At the r2SCAN+rVV10 level, a MoS2 monolayer with an Cl adatom density of 8.6 nm⁻² (lateral cell area of 1.40 nm²) (remark: a rebuilt layer, which a real surface needn't reach; from a provisional projection) shows a ⟨ICOHP⟩ of Cl–Mo bonds, added Cl bound to 1 Mo of -4.47 eV and a mean ICOBI per Cl–Mo bond, added Cl with 1 Mo neighbors of 0.92.